First-principles data

At the DFT-PBEsol level, the (010) surface of La3Pd3Ge [Imm2] (4.3 Å film) shows an E_surf of 1.10 J/m².